Calculated properties

Co₅FeS₈ (F-43m) was studied in DFT-r2SCAN, where its exchange stiffness equals 1.9 pJ/m.